Simulation summary

Calculations on Ga₄AlN₃P₂ [#5] with r2SCAN0 yield a calculated largest eigenvalue gap in the neighborhood of the Fermi level of 3.406 eV and a calculated energy gap between occupied and unoccupied states of 3.406 eV.

With PBEsol, we obtain for the (001) surface of Ti2Ta2Nb2C3 [C2/m] (21.7 Å film) a vacuum work function of 4.53 eV.